TiSe (Pnma)
functional: PW91
theoretical VBM–CBM gap: 0.00 eV

CdZnSeTe (R3m), (11-20) surface, 6.4 Å film
functional: HSE06@PBE
theoretical VBM–CBM gap: 2.31 eV

TaIrSi (Pnma), (010) surface, 7.6 Å film
functional: r²SCAN
theoretical VBM–CBM gap: 0.00 eV

(100)-oriented orthorhombic Ga2InSb3 surface (Imm2), 4.4 Å thick film
functional: GGA-PBEsol
theoretical VBM–CBM gap: 0.95 eV